Task: estimate the r²SCAN result for Cu1 Mg2 Zn3 (space group P6_3/mmc).
Answer: colour parameter L* 89, colour parameter a* 0.00, b* 0.00 and metric chroma C*ab 0.00